Q: What does r2SCAN give for IrO2 (P4_2/mnm) (rutile-type structure, in tension along [110], other stresses relaxed)?
A: The Ir-O bond length (most elongated bond of this type) under a tensile strain of 12.5% is 2.193 angstrom.